DFT results

* aluminum nitride (AlN), Li_Al–Ti_Al complex, charge -2, spin 1/2, about Cs symmetry, nucleus: Al with 4 N at 1.85 to 1.90 Å, 3.21 Å from the atom with the most spin, mean of 2 alike: DD-PBE0 on HSE06 geometries quadrupole coupling eQVzz/h of ²⁷Al -2.97 MHz, net spin on the atom (in its Voronoi cell) 0.004 electrons
* α-Al2O3 (space group R-3c), C on Al's site next to F on O's site, charge +3, spin 1/2, about C1 symmetry, nucleus: Al with 5 O at 1.81 to 2.00 Å, 2.0 Å from the atom with the most spin: r2SCAN on HSE06 geometries quadrupole coupling eQVzz/h of ²⁷Al 7.79 MHz, net spin on the atom (in its Voronoi cell) -0.006 electrons